Task: estimate the r2SCAN meta-GGA result for Pd4InSi in Pnma, no. 62.
Answer: E_form -0.6 eV/atom